At the LDA on rescaled PBEsol geometries level, the (6 5 1̄) free surface of AlRu [Pm3̄m] (stepped surface with (110) terraces, unreconstructed) (remark: not checked against measurements) shows a work function of 4.94 eV.

At the HSE06 on r2SCAN geometries level, Si (Fd-3m) with B on 0.781% of the Si sites (3.9×10²⁰ cm⁻³) (periodic array of neutral dopants, at the undoped r2SCAN lattice, no spin-orbit coupling) (remark: not checked against measurements) shows a number of free holes per dopant of 1 and a calculated band gap of the undoped host of 1.143 eV.

According to rev-vdW-DF2, the reaction (Cp)* + O* → cyclo[CCHCHCHCH]* + OH* on Mo(110) has a C-H distance in the transition state (breaking bond) of 1.58 Å, a H-O distance in the transition state (forming bond) of 1.16 Å, a magnitude of the transition state's imaginary frequency (rigid slab) of 1083 cm-1, a net Bader charge on the adsorbate in the transition state of -1.59 e and a zero-point correction to the forward barrier of -0.10 eV.

At the r2SCAN+rVV10 level, an N atom (in C2H6N; bonded to 2 C, and to Ti of the surface) of reacted Sn(NMe2)4 (split into C6H18N3Sn (on Ti) and C2H6N (on Ti)) on bare TiN(100) (coverage 0.86 per nm²) (remark: other products may be lower) shows a bond length N-C of 1.44 Å, a bond length N-Ti (to the surface) of 2.00 Å and a height above the adsorbate-free surface's top heavy atom of 2.1 Å.